Computed values

GGA-PBE run on Ti2Rh3Co3 [P-4m2], Ni_Co (next to 4 Co, 4 Rh and 4 Ti), 16.7% Ni-doped finished: lattice constant a = 3.722 Å, cell length c = 7.477 Å, average nearest-neighbor distance at the 12-coordinate dopant site = 2.608 Å, relative change in mean atomic volume = 0.181 %
HSE06@PBE run on ordered In0.25Ga0.75P0.5As0.5 [Cm], (010) surface plane, 4.0-Å-thick slab finished: ionisation energy = 5.74 eV